Calculated properties

Formula & Space group & Functional & Remark & Magnetic moment [μB per atom] \\
\hline
LiTh3AsO5 & R-3m, No. 166 & r2SCAN meta-GGA & - & 0.0 \\
Yb4Rh7Ge6 & Im-3m, No. 229 & r2SCAN meta-GGA & the magnetic order is undecided & 0.1 \\
Y2CBr2 & P-3m1 & optB86b-vdW & - & 0.0 \\
YThP2 & R-3m & r2SCAN meta-GGA & - & 0.0 \\
TaTe4 & P4/ncc, No. 130 & r²SCAN+rVV10 & - & 0.0 \\
K2Si2O5 & Fdd2, No. 43 & r²SCAN+rVV10 & - & 0.0 \\
ZnGeClF3 & Pnma, No. 62 & r²SCAN+D4 & - & 0.0 \\
MgInCl3 & Cmcm, No. 63 & r²SCAN+rVV10 & - & 0.0 \\